Calculated properties

MACE-MPA-0 (machine-learned potential) gives a neutral As-on-In antisite (site 5 of 6) in In6GaP4As3 in Cm (42-atom cell, from the pure elements) an E_f of 1.3 eV.